Task: estimate the r²SCAN result for Sc5TaCo6 (Immm, #71).
Answer: magnitude of the spin contribution to the scandium magnetic moment in the presence of SOC 0.31 μB, magnitude of the spin contribution to the tantalum magnetic moment in the presence of SOC 0.31 μB, magnitude of the spin contribution to the cobalt magnetic moment in the presence of SOC 1.17 μB and net spin magnetic moment including spin–orbit interaction 2.60 μB per formula unit